Computed values

According to r²SCAN+U, LaMn2CmO6 in Pmc21, no. 26 has a La 5d orbital occupancy per atom of 1.2, a lanthanum 5d band centre (filled states only, valence band top at zero) of -4.14 eV, a La 4f orbital occupancy per atom of 0.2, a lanthanum 4f band centre (filled states only, valence band top at zero) of -3.14 eV, a Mn 3d orbital occupancy per atom of 4.9 and a manganese 3d band centre (filled states only, valence band top at zero) of -4.21 eV.
At the r²SCAN+U level, MgNiGe2O6 in C2/c, no. 15 shows a calculated direct band gap of 3.03 eV.
At the r²SCAN+U+rVV10 level, the calcium manganese indium bromide CaMnInBr5 in C2/c, no. 15 shows an average volume of calcium atoms by Bader partitioning of 13.8 Å³, an average volume of manganese atoms by Bader partitioning of 15.2 Å³, an average volume of indium atoms by Bader partitioning of 33.1 Å³ and an average volume of bromine atoms by Bader partitioning of 41.2 Å³.
According to r²SCAN+U, RbNb3VCl11 in Pnma has an abs(CQ) for V of 0.792 MHz and a highest nuclear quadrupole resonance frequency of vanadium of 0.169 MHz.